We ran HSE06 hybrid DFT on a ScAlO3 perovskite(100) slab (film thickness 5.2 Å) and found that its surface energy γ is 1.64 J m⁻².

When a neutral C vacancy (V_{C}) (site 2 of 4) in Zr3Ta4C7 (P-1) (42-atom supercell) is calculated with r2SCAN meta-GGA, the density of states N(E) averaged over approximately EF ± 0.4 eV is 0.236 states/eV per atom.

We ran r2SCAN+D3(BJ) on a free-standing 2D crystal of MgSn4ZnO6 and found that its calculated largest energy gap near the Fermi level is 2.732 eV and its calculated HOMO-LUMO energy gap ΔEHL is 2.732 eV.

When an InBiTe(010) slab (Pnma) (film thickness 8.9 Å) is calculated with HSE06 hybrid DFT, the calculated Eg is 0.53 eV.